DFT results

crystal, case, method, remark, result
clean Si(100)-p(2×2) asymmetric-dimer surface after addition of 13.5 F/nm², "one impact of a neutral 15 eV Ar atom, incident along the normal, aimed at a point 0.1 Å from the middle of the widest gap between the top atoms, on a line that passes 1.44 Å from F 0.5 Å below the top and 0.89 Å from Si 3.5 Å below the top, slab at 0 K, depths below the host's highest atom, negative above it", r2SCAN molecular dynamics, "one trajectory, not a mean", slab KE at t = 51.2 fs 2.78 eV; slab KE at t = 62.1 fs 2.20 eV; slab KE at t = 67.8 fs 2.51 eV; slab KE at t = 94.8 fs 4.09 eV; slab KE at t = 184.8 fs 6.97 eV; slab KE at t = 247.8 fs 6.62 eV
restructured bare β-Si3N4(0001) surface, "one impact of a neutral 50 eV Ar atom, incident along the normal, aimed at a point 0.1 Å from the highest atom, which is N, on a line that passes 0.10 Å from N at the top and 1.47 Å from Si 0.6 Å below the top, slab at 0 K, depths below the host's highest atom, negative above it", r2SCAN molecular dynamics, "one trajectory, not a mean", slab KE at t = 0.8 fs 0.00 eV; slab KE at t = 5 fs 0.00 eV; slab KE at t = 9.2 fs 0.05 eV; slab KE at t = 13.5 fs 1.15 eV; slab KE at t = 19.1 fs 11.54 eV; slab KE at t = 27.4 fs 25.93 eV
"hydroxylated monoclinic HfO2(-111), with 2.3 terminal OH, 2.3 bridging OH and 2.3 H2O per nm²", "one impact of a neutral 25 eV Ar atom, incident along the normal, on a line that passes 1.16 Å from H 0.2 Å above the top and 1.18 Å from O 0.3 Å below the top, slab at 0 K, depths below the host's highest atom, negative above it", r2SCAN molecular dynamics, "the total energy wasn't well conserved; one trajectory, not a mean", slab KE at t = 1.2 fs 0.00 eV; slab KE at t = 7.1 fs 0.00 eV; slab KE at t = 13 fs 0.05 eV; slab KE at t = 19 fs 1.04 eV; slab KE at t = 26.1 fs 4.64 eV; slab KE at t = 33.9 fs 6.84 eV